Simulation summary

Within transition-state theory on optB88-vdW//r²SCAN+rVV10, the reaction [C5H9O2]* + Hf(NMe2)4 → NMe2* + [C5H9O2]Hf(NMe2)3* (Hf(NMe2)4 = tetrakis(dimethylamido)hafnium) at a full inhibitor layer of pivalic acid (bound by tBuCOOH + OH* → C5H9O2* + H2O; 3.3 per nm²), less one molecule per cell, on amorphous HfO2 surface with an OH density of 6.7 nm⁻² (1.19 nm² cell, gas at 10 Pa) (remark: not checked against measurements; from a constrained structure, not a true saddle; in the adsorbed product the ligand only bridges to the surface; one patch of a glass that a learned potential made; the product can fall back, so it assumes a further step that takes 1 s; with estimated vibrations) is found to have a log10(net TOF / s⁻¹) at 150 °C, without competing reactions of -14.0, a log10(net TOF / s⁻¹) at 250 °C, without competing reactions of -15.1 and a log10(net TOF / s⁻¹) at 350 °C, without competing reactions of -16.0. Within r²SCAN+rVV10 on rescaled PBEsol geometries, the step along [001] on the (110) surface of Cu in Fm-3m (unreconstructed, one layer high, from the vicinal (430) surface with terraces 8.8 Å wide) (remark: this method missed its lab check) is found to have a formation energy per step-edge period of 169 meV and a formation energy per unit length of step edge of 47.4 meV/Å. An aluminum–oxygen divacancy in θ-Al2O3 in C2/m, #12 (charge +1, spin 1, on the Al site with 4 O at a mean 1.77 Å and the O site with 3 Al at a mean 1.83 Å, about C1 symmetry, nucleus: O with 3 Al at 1.79 to 1.93 Å, 3.07 Å from the atom with the most spin) was studied in HSE06, where its oxygen-17 hyperfine interaction tensor eigenvalue closest to zero equals 14.9 MHz, its ¹⁷O A-tensor eigenvalue of intermediate magnitude equals 15.6 MHz, its ¹⁷O A-tensor eigenvalue of largest magnitude equals -106 MHz and its core spin-polarisation contribution to A_iso(¹⁷O) equals 34.2 MHz. the gas-phase dissociative electron attachment e⁻ + AsClBr2 → AsBr2 + Cl⁻ was studied in r²SCAN-D4//ωB97X-D3(BJ) (remark: not checked against measurements), where its thermodynamic threshold energy at 0 K equals -0.46 eV. Within CCSD(T)//ωB97X-D3(BJ), the gas-phase dissociative electron attachment e⁻ + NMe3 → NMe2⁻ + CH3 (parent molecule: trimethylamine) (remark: not checked against measurements) is found to have a thermodynamic threshold energy at 0 K of 2.79 eV. antipolar Pbca-ZrO2 with 12.5% of the host cations replaced by lutetium and 12.5% by niobium (stress-free, one quasi-random Zr24Lu4Nb4O64 cell) was studied in r²SCAN+rVV10, where its average effective coordination number of Lu equals 6.8, its average bond length of Lu equals 2.229 Å, its average effective coordination number of Zr equals 6.8, its average bond length of Zr equals 2.148 Å, its average effective coordination number of Nb equals 6.6 and its average bond length of Nb equals 2.048 Å. benzene adsorbed on bare Ge(100), with buckled dimers (p(2×2)) (coverage 0.78 per nm², intact) was studied in RPBE-D3//r²SCAN+rVV10 (remark: the same calculation in r2SCAN+rVV10 missed its lab check), where its E_slab+ads − E_slab − E_ads,free equals -0.15 eV. Within rev-vdW-DF2, TaN in P-62m (remark: not checked against measurements) is found to have a ΔH_f(298 K) from Ta(s) and N2(g, 1 bar), harmonic approximation of -1.312 eV atom⁻¹.